a pair of neutral Al and Ir atoms in vacuum (collision treated classically, repulsive wall only, lowest state found, as a function of relative translational energy) was studied in scalar-relativistic PBE0 (remark: not checked against measurements), where its σ_MT(E = 100 eV) equals 3.83 Å², its σ_MT(E = 300 eV) equals 2.38 Å², its σ_MT(E = 1000 eV) equals 1.24 Å² and its σ_MT(E = 3000 eV) equals 0.629 Å².
Within RPBE//rev-vdW-DF2, CH2C(C)NH2* dissociation to CH2CC* + NH2* on β-Mo2N(001) (Mo/N termination) (remark: not checked against measurements; the program warned about an electronic state) is found to have a reaction energy for separately adsorbed reactants and products of -0.38 eV.
the Lu adatom on Al2Lu(111) (C15 phase, Al-terminated) (bulk-truncated surface, most stable termination) was studied in PBEsol + transition-state theory with r2SCAN vibrations (remark: the same calculation in r2SCAN missed its lab check on pure metals' adatoms), where its log₁₀(D_d / cm² s⁻¹) at 300 °C equals -17.5, its lg(δD) for surface mass transport, δD in cm³/s, T = 100 °C, stoichiometric crystal equals -39.9, its lg(δD) for surface mass transport, δD in cm³/s, T = 300 °C, stoichiometric crystal equals -29.4 and its lg(δD) for surface mass transport, δD in cm³/s, T = 400 °C, stoichiometric crystal equals -26.5.
The reaction Hf(OtBu)4 → Hf(OtBu)3* + OtBu* (Hf(OtBu)4 = tetrakis(tert-butoxo)hafnium) on amorphous Al2O3 with 7.2 OH/nm² (2.22 nm² surface unit cell, gas-phase pressure of 10 Pa) was studied in transition-state theory on r2SCAN+rVV10 (remark: this method missed its lab check on sticking probabilities; includes a surface proton's move; one patch of a glass that a learned potential made; the saddle may be that of another motion; the slab has a lower form; with estimated vibrations), where its log10(A / s⁻¹) for the reaction from the adsorbed state at 250 °C equals 14.5 and its log10 of the first-order rate constant for reaction of the adsorbed species, in s⁻¹, at 250 °C equals 5.9.
Within r2SCAN-D4//ωB97X-D3(BJ), gaseous ZrH2F (name: fluorodihydridozirconium) (remark: not checked against measurements) is found to have a vertical ionization potential of 7.84 eV, an adiabatic ionization energy of 7.54 eV and a vertical electron affinity of 0.71 eV.
Within ωB97M-V//ωB97X-D3(BJ), the gas-phase dissociation HfCpMe3⁻ → HfMe3⁻ + Cp (remark: not checked against measurements; the ion is at best metastable) is found to have a ΔE_diss(0 K) of 4.08 eV.
An O atom (bonded to 2 Ga and 1 Zn; 2.99 Å from the defect) at an O vacancy (charge +2; the missing O was bonded to 1 In, 1 Ga and 1 Zn; nearest metals Zn at 2.2 Å, Ga at 3.0 Å, Zn at 3.4 Å, In at 3.4 Å and Zn at 3.4 Å) in low-density a-InGaZnO4 model with ρ = 5.24 g·cm⁻³ was studied in r²SCAN (remark: such values missed their lab check; a learned potential made the glass; the structure isn't a minimum in HSE06; includes a lasting rearrangement of the glass), where its C_Q(¹⁷O) equals 6.32 MHz and its EFG asymmetry parameter η equals 0.32.
The band of the Ge-O stretch of O bonded to Ge and Hf (mixed with the Hf-O stretch of O bonded to Ge and Hf; one mode per cell) at the reacting site after the step O-H* + HfCl4 → O-HfCl3* + HCl on fully passivated Ge(100)-2×1 with one OH on each dimer atom along one side of the row and one H on each along the other (1.3 nm² surface cell) was studied in r2SCAN+rVV10 (remark: not checked against measurements; this method's intensities are noisy on Si and Ge, and weak ones by twofold or more; the product may have lower forms), where its surface-normal component of the infrared intensity per cell equals 1.1 km/mol.
C15 Al2Ca was studied in r2SCAN + Boltzmann transport (remark: this method missed its lab check), where its carrier mean free path of the electrons at 295 K, as the ρλ product over the electron-phonon resistivity equals 11.8 nm and its current-weighted electron mean free path at 295 K equals 12.3 nm.
Interstitial H in Ti (P63/mmc) (most stable site, H next to 6 Ti, H taken from H2 gas) was studied in r²SCAN, where its solution energy E_sol excluding zero-point energy equals -0.53 eV and its heat of solution with zero-point correction equals -0.48 eV.
Within r2SCAN+rVV10, a 3-atom Rh cluster on TiN(111), with a full layer of O in the places of the next N, and H on one O in three (most stable horizontal arrangement) (remark: its magnetic state differs between methods; an idealized termination) is found to have a shortest Rh-Rh bond length in the cluster of 2.38 Å, a distance to the nearest surface O atom of 2.11 Å, a cluster net charge from Bader analysis of 0.39 e, a μ_spin(cluster), Hirshfeld of 4.9 Bohr magnetons and an energy to detach the cluster from the support with its shape held frozen (positive if bound) of 2.37 eV.
Within r²SCAN, interstitial Mg in amorphous Ru37Ta37N26 (initial guess: largest voids, structure relaxed, mean across sites) (remark: a learned potential made the glass) is found to have a Bader effective charge of Mg at the easiest hop's saddle, positive for electron loss of 1.65 e, a Bader volume of Mg at the saddle point of the lowest-barrier hop of 5.0 Å³, a magnetic moment of Mg at the saddle point of the lowest-barrier hop of 0.0 Bohr magnetons and a first-neighbor distance of Mg at the saddle of the hop with the lowest activation energy of 2.03 Å.
the gas-phase reaction SiFI3 → SiFI + I2 was studied in ωB97M(2)//PBE0-D3(BJ) (remark: the same calculation in ωB97M-V missed its lab check on main-group barriers), where its activation enthalpy of an individual reaction step at 298 K equals 327.5 kJ mol⁻¹.
Within LAK on r2SCAN geometries, an O atom (bonded to 1 In and 2 Zn; 3.98 Å from the defect) at interstitial H (charge +1; as a hydroxyl; nearest metals In at 2.6 Å, Ga at 2.6 Å, In at 2.7 Å, Ga at 2.8 Å and In at 2.8 Å) in amorphous 2:1:1 indium-gallium-zinc oxide (remark: such values missed their lab check; a learned potential made the glass) is found to have a C_Q(¹⁷O) of 3.83 MHz.
One HCl molecule in phosphosilicate glass (PSG) with P:Si = 1:8 (Si32P4O74 model) (passing through a ring of 8 Si, 2 P and 10 O at one periodic cell's bottleneck, centred 2.03 Å from the nearest atom of the undisturbed structure, closest contact 1.36 Å between H of the gas and O of the glass) was studied in r2SCAN+rVV10 (remark: not checked against measurements; the glass is a bond-switching model; for the intact gas, which may also react with the glass), where its energy barrier for permeation from the gas phase to the highest saddle point on the most favourable path through the glass equals 0.55 eV, its diffusion barrier (highest point on the lowest-barrier path through the glass, relative to the lowest-energy site) equals 1.07 eV and its ZPE correction to the permeation barrier equals 0.05 eV.
the reaction NH2NH* → NH2N* + H* on Ni(111) was studied in harmonic transition-state theory on optB88-vdW//rev-vdW-DF2 (remark: the same calculation in rev-vdW-DF2 missed its lab check on barriers), where its log10(k_1/s⁻¹), forward step, T = 200 °C equals 3.3, its log10(k_1/s⁻¹), forward step, T = 300 °C equals 5.3, its log10(k_1/s⁻¹), forward step, T = 400 °C equals 6.7 and its log10 k_b (s⁻¹ per site, unit coverages) at 300 °C equals 1.6.